DFT results

trigonal C1 N4 Ru2 Ta3 in P3m1 was studied in r²SCAN+SOC, where its density of electronic states g(E) within roughly 0.2 eV on either side of the Fermi level equals 0.650 states/eV per atom. Within PBEsol, orthorhombic O1 P3 Ta1 Y2 in Immm is found to have a density of electronic states g(E) within roughly 0.2 eV on either side of the Fermi level of 0.138 states/eV per atom, a Hill shear modulus of 48.46 GPa, an aggregate Young's modulus Y (VRH) of 128.0 GPa, a Hill-averaged Poisson ratio of 0.321, a polycrystalline P-wave velocity of 5.652 km/s and a vt (polycrystal) of 2.903 km/s. Within LDA, tetragonal Nb1 Ru4 V1 Zn2 in P4/mmm (uniaxially strained by +1% along [110]) is found to have a density of electronic states g(E) within roughly 0.2 eV on either side of the Fermi level of 0.654 states/eV per atom. Within vdW-DF-cx, tetragonal C1 Co1 Mn2 Zn1 in P4/mmm is found to have a density of electronic states g(E) within roughly 0.2 eV on either side of the Fermi level of 0.983 states/eV per atom, a degree of spin polarisation around EF of -27.43 % and a maximum local spin moment of 2.073 Bohr magnetons.